DFT results

* hafnium zirconium tin sulfide (HfZrSn₂S₈) (space group I4̄m2), (100) face, film 4.2 angstroms in thickness: SCAN+rVV10 (remark: doubtful: it includes the strain energy of another functional's geometry) E_surf 0.42 J/m2
* manganese rhodium antimonide (MnRhSb) (space group F4̄3m), (110) face, film 10.6 angstroms in thickness: vdW-DF2 magnetization M 1.20 μ_B/atom
* Hg2Zn3SeS2Te2 (space group Cm): PET-OMat-S (machine-learned potential) shear sound speed (polycrystalline) 1.821 km s⁻¹, Debye characteristic temperature from elastic data 202.1 K
* intermetallic CaCuAl (space group I4/mmm), (100) face, film 8.6 angstroms in thickness: HSE06 calculated band gap 0.00 eV
* A15 PtMo₃ (space group Pm3̄n): LDA density of states within about 0.4 eV of the Fermi energy 0.978 states/eV per atom
* intermetallic RuIr (space group Cm), substitutional Pt on the Ru site (site 5 of 5), substituted fraction x = 1/15: r2SCAN density of states within about 0.4 eV of the Fermi energy 0.937 states/eV per atom
* intermetallic Sc₄Ir₃Ag (space group R3̄m), neutral Sc vacancy (next to 3 Ag, 5 Ir and 6 Sc), 32 atoms/cell: PBEsol density of states within about 0.4 eV of the Fermi energy 0.470 states/eV per atom
* intermetallic CaTi₂In₂Ga₂ (space group Imm2): WC (remark: doubtful: it includes the strain energy of another functional's geometry) enthalpy of mixing ΔH_mix from the I4/mmm end members CaTi₂Ga₄ and CaTi₂In₄ 31.42 meV per atom